MnNbO4 [No. 65], Ru on the Nb site (Ru_Nb), 1/6 substitution
functional: WC
remark: doubtful
total magnetization of the cell: 0.065 μB
highest spin magnetic moment among all atomic sites: 3.140 μB